Calculated properties

Compound  Space group  System  Theory  Remark  Result
C (carbon)  Fd-3m, no. 227  substitutional Be dopant, net spin 2 μB at charge 0 and 1 μB at charge -1  HISS  the spin is unsure; such values missed their lab check  vertical PL energy, conduction band electron captured by the defect at q = 0 4.37 eV; Franck-Condon photoionization energy for electron release from charge -1 5.09 eV; photon energy of vertical emission on hole capture at charge -1, if radiative 0.93 eV; vertical optical transition energy for hole ionization at q = 0 1.65 eV
isolated Mg⁰–Nb⁰ atom pair  -  lowest electronic state found, relative to the separate atoms  scalar-relativistic PBE0  not checked against measurements  V(r = 0.5 Å) 996.5 eV; V(r = 0.6 Å) 552.6 eV; V(r = 0.7 Å) 328.3 eV; V(r = 0.8 Å) 210.3 eV; V(r = 0.9 Å) 142.0 eV; V(r = 1 Å) 97.16 eV
amorphous sp²-bonded BN  -  reaction B-N + HF → B-F + H-N of one molecule with one B-N bond, at one 1.44 Å bond picked as typical, with the attacked B bonded to 3 N, and the leaving N to 3 B at angles of 104° and 120° to the bond  r²SCAN+rVV10  this method missed its lab check on reaction energies; the glass is a bond-switching model; the molecule falls apart with no barrier  Gibbs energy of reaction Δ_rG (25 °C, all partial pressures 1 bar) -0.28 eV; Gibbs energy of reaction Δ_rG (400 °C, all partial pressures 1 bar) 0.32 eV; Gibbs energy of reaction Δ_rG (900 °C, all partial pressures 1 bar) 1.12 eV
InGaZnO4 (IGZO)  P2/m, no. 10  O self-interstitial paired with an O self-interstitial, Ga and Zn ordered in rows, charge -2, on the O site with 2 Ga at 1.89 to 1.90 Å and 2 Zn at 1.99 to 2.34 Å  r²SCAN  such values missed their lab check, which had only other elements  initial-state Ga 2p BE shift vs. pristine bulk (one atom, 1.3 Å from defect center) -1.28 eV; initial-state Ga 2p BE shift vs. pristine bulk (one atom, 2.0 Å from defect center) -1.35 eV; initial-state Zn 2p BE shift vs. pristine bulk (one atom, 2.7 Å from defect center) -0.97 eV; initial-state Zn 2p BE shift vs. pristine bulk (one atom, 3.0 Å from defect center) -0.95 eV; initial-state Zn 2p BE shift vs. pristine bulk (one atom, 3.1 Å from defect center) -0.65 eV
a-InGaZnO (In:Ga:Zn = 1:1:2)  -  O vacancy (charge +1; the missing O was bonded to 2 In and 1 Ga; nearest metals In at 2.1 Å, Ga at 2.5 Å, In at 2.6 Å, Zn at 3.1 Å and In at 4.0 Å)  HSE06  not checked against measurements; a learned potential made the glass  energy relative to the average of the states with one more and one fewer electron (positive means this form is never stable) 0.79 eV
clean Cu(111)  -  reaction Ru(EtCp)2 → Ru(EtCp)* + EtCp* (Ru(EtCp)2 = bis(ethylcyclopentadienyl)ruthenium) at a full inhibitor layer of iodoethane (bound by EtI → C2H5* + I*; 2.7 per nm²), less one molecule per cell,, 1.48 nm² cell, gas at 10 Pa  transition-state theory on r²SCAN+rVV10  not checked against measurements; an unconfirmed saddle; the inhibitors move aside, over an unknown barrier; with estimated vibrations  log10(ν / s⁻¹) of the reaction out of the adsorbed state at 250 °C 13.9; log10 of the first-order rate constant for reaction of the adsorbed species, in s⁻¹, at 250 °C -8.5
gas-phase reaction InBr3(NH2Me) → InBr3 + MeNH2  -  -  r²SCAN-D4//PBE0-D3(BJ)  this method missed its lab check  BDE at 298 K 127.0 kJ mol⁻¹
CuAu-ordered Ga0.5Al0.5As  P-4m2, no. 115  Mo dopant on an Al site, an ordered alloy  r²SCAN with HSE06 band edges  less sure for a partly filled d or f shell  donor level (0/1+) above E_v 1.03 eV; donor ionization energy (0/1+) 0.82 eV; acceptor ionization energy (1-/0) 1.56 eV; acceptor level (1-/0) below E_c 0.29 eV